Computed values

amorphous In-Zn oxide (In:Zn = 1:1), In atom (bonded to 5 O; 3.91 Å from the defect) at an O vacancy (charge 0; the missing O was bonded to 4 In; nearest metals In at 1.9 Å, In at 2.1 Å, In at 2.2 Å, In at 2.4 Å and Zn at 3.5 Å)
functional: HSE06 on r2SCAN geometries
remark: such values missed their lab check, which had only other elements; a learned potential made the glass; it may ionize in a larger cell
quadrupole coupling C_Q of ¹¹⁵In: 213 MHz

InGaZnO4 quenched into the amorphous state at 270 K ps⁻¹, In atom (bonded to 5 O; 2.84 Å from the defect) at interstitial H (charge -1; as a hydroxyl; nearest metals Zn at 2.4 Å, Zn at 2.5 Å, In at 2.7 Å, In at 2.8 Å and Ga at 3.2 Å)
functional: r2SCAN
remark: such values missed their lab check, which had only other elements; a learned potential made the glass; metals trap two of the electrons, and in HSE06 such forms are almost never as stable as charge +1
quadrupole coupling C_Q of ¹¹⁵In: -154 MHz
field-gradient asymmetry η: 0.51

amorphous In-Ga-Zn-O (In:Ga:Zn = 3:1:1), In atom (bonded to 6 O; 3.16 Å from the defect) at an O vacancy holding one H (charge +1; as H on metal; the missing O was bonded to 2 In and 1 Ga; nearest metals Ga at 1.6 Å, In at 2.2 Å, In at 2.6 Å, In at 3.2 Å and In at 3.6 Å)
functional: HSE06 on r2SCAN geometries
remark: such values missed their lab check, which had only other elements; a learned potential made the glass
quadrupole coupling C_Q of ¹¹⁵In: 160 MHz

amorphous In-Ga-Zn oxide (In:Ga:Zn = 2:1:1), In atom (bonded to 6 O; 3.25 Å from the defect) at interstitial H (charge -1; as H on metal; nearest metals In at 1.8 Å, Zn at 2.0 Å, In at 2.8 Å, In at 2.9 Å and Ga at 2.9 Å)
functional: r2SCAN
remark: such values missed their lab check, which had only other elements; a learned potential made the glass; usually not the lowest form at this charge
quadrupole coupling C_Q of ¹¹⁵In: 105 MHz
field-gradient asymmetry η: 0.54